DFT results

Calculations on Ca at the Ga position complexed with Cd at the Ga position in alpha-GaN (charge -1, spin 1/2, about Cs symmetry, nucleus: Ga with 4 N at 1.90 to 1.94 Å, 1.9 Å from the atom with the most spin, mean of 2 alike) with PBEsol on HSE06 geometries yield a quadrupole coupling eQVzz/h of ⁶⁹Ga of 9.26 MHz and a net spin on the atom (in its Voronoi cell) of -0.001 electrons.
Calculations on Be at the Ga position complexed with Cl at the O position in monoclinic Ga2O3 (charge +1, spin 1/2, on the Ga site with 4 O at a mean 1.84 Å and the O site with 3 Ga at a mean 1.91 Å, about C1 symmetry, nucleus: Ga with 4 O at 1.81 to 1.89 Å, 3.16 Å from the atom with the most spin) with PBEsol on HSE06 geometries yield a quadrupole coupling eQVzz/h of ⁶⁹Ga of 23.6 MHz and a net spin on the atom (in its Voronoi cell) of -0.002 electrons.